{"formula": "Si (silicon)", "case": "interstitial titanium, charge-state-specific ground-state geometry", "xc": "HSE06", "remark": "a charge isn't stable at this strain", "defect level (+2/+1) above Ev with +2% biaxial strain in the (001) plane, in the energetically preferred orientation [eV]": -0.003}